Computed values

compound  case  method  remark  quadrupole coupling C_Q of ⁷¹Ga [MHz]
amorphous InGaZnO4 (cooled at 3 K/ps)  Ga atom (bonded to 4 O at 1.80 to 1.89 Å), defect-free, quenched sample 2  LAK on r2SCAN geometries  such values missed their lab check; a learned potential made the glass  19.1